Calculations on La2Co2PbGe3Si2 (Cm) with r2SCAN yield an average volume per atom of 19.2 A^3/atom. Calculations on NbS (P4/nmm) with SevenNet-0 (machine-learned potential) yield a formation energy of -0.96 eV atom⁻¹. Experimentally, CoB (Pnma) has a Debye temperature of 696 K (calorimetric, low-temperature specific heat). Calculations on CoB (I41/amd) with MACE-MPA-0 (machine-learned potential) yield a c44 of 174.3 GPa, a Poisson's ratio (Voigt–Reuss–Hill average) of 0.298, an isotropic aggregate VP of 7.649 km/s, a S-wave velocity of the polycrystalline material of 4.103 km/s and an elastic Debye temperature θD of 686.2 K. With PBEsol, we obtain for PbGeAs₂O₈ (C2/m) a formation energy of -1.35 eV atom⁻¹. Calculations on GeSi₃C₃Sn (P3m1) with rMS-RPBEl yield a computed VBM–CBM gap of 0.00 eV. With PBEsol, we obtain for ordered Mo₀.₅W₂.₅Ir₂Ni (Cm) a computed VBM–CBM gap of 0.00 eV. Calculations on Pd3Ga (P63/mmc) with HSE06 yield a DOS within ~0.2 eV of EF of 0.315 states/eV per atom. Calculations on HfTiMoPd (P4mm) (+1.2% biaxial strain in the (001) plane) with r2SCAN yield a strain perpendicular to the (001) plane of -0.891 %.